Computed values

| Formula | Case | Method | Remark | Result |
|---|---|---|---|---|
| isolated neutral O–Ge atom pair | unrestricted formalism, lowest electronic state obtained | scalar-relativistic r²SCAN | - | difference between the numbers of majority- and minority-spin electrons at 1 Å 0.00; difference between the numbers of majority- and minority-spin electrons at 1.1 Å 0.00; difference between the numbers of majority- and minority-spin electrons at 1.2 Å 0.00; difference between the numbers of majority- and minority-spin electrons at 1.3 Å 0.00; difference between the numbers of majority- and minority-spin electrons at 1.4 Å 0.00 |
| an isolated pair of neutral Br and Cs atoms | lowest electronic state found, spin-unrestricted | scalar-relativistic Hartree-Fock | unlike r2SCAN's | difference between the numbers of majority- and minority-spin electrons at 1.4 Å 0.00 |
| an isolated pair of neutral F and Y atoms | lowest electronic state found, spin-unrestricted | scalar-relativistic CCSD(T) | unlike r2SCAN's | difference between the numbers of majority- and minority-spin electrons at 0.7 Å 2; difference between the numbers of majority- and minority-spin electrons at 1 Å 0.00 |
| isolated neutral Ti–Cr atom pair | unrestricted formalism, lowest electronic state obtained | scalar-relativistic LDA | unlike r2SCAN's | difference between the numbers of majority- and minority-spin electrons at 0.2 Å 0.00; difference between the numbers of majority- and minority-spin electrons at 0.7 Å 0.00; difference between the numbers of majority- and minority-spin electrons at 1.3 Å 0.00 |
| isolated neutral Cu–W atom pair | unrestricted formalism, lowest electronic state obtained | scalar-relativistic r²SCAN | - | difference between the numbers of majority- and minority-spin electrons at 1.4 Å 5; difference between the numbers of majority- and minority-spin electrons at 1.5 Å 5; difference between the numbers of majority- and minority-spin electrons at 1.6 Å 5; difference between the numbers of majority- and minority-spin electrons at 1.8 Å 5; difference between the numbers of majority- and minority-spin electrons at 2 Å 5; difference between the numbers of majority- and minority-spin electrons at 2.2 Å 5 |
| an isolated pair of neutral Rh and Tl atoms | lowest electronic state found, spin-unrestricted | scalar-relativistic CCSD(T) | unlike r2SCAN's | difference between the numbers of majority- and minority-spin electrons at 1 Å 0.00; difference between the numbers of majority- and minority-spin electrons at 1.2 Å 0.00 |
| isolated neutral Nb–Xe atom pair | unrestricted formalism, lowest electronic state obtained | scalar-relativistic ωB97M-V | unlike r2SCAN's | difference between the numbers of majority- and minority-spin electrons at 1.8 Å 3 |
| isolated neutral N–Sc atom pair | unrestricted formalism, lowest electronic state obtained | scalar-relativistic MP2 | unlike r2SCAN's | difference between the numbers of majority- and minority-spin electrons at 0.4 Å 2; difference between the numbers of majority- and minority-spin electrons at 0.45 Å 2; difference between the numbers of majority- and minority-spin electrons at 0.8 Å 2 |